Nb₂S₃Se (P3m1, #156), neutral vacant Se site, 24-atom cell, μ_i = μ_i(pure element) by PET-MAD-S 1.6 (machine-learned potential) (remark: doubtful: it includes the strain energy of another functional's geometry) => defect formation energy 2.2 eV